DFT results

| Formula | Symmetry | Method | Average volume per atom [Å³/atom] |
|---|---|---|---|
| Na1 S3 Tm1 Zn1 | R3m | r2SCAN+rVV10 | 21.0 |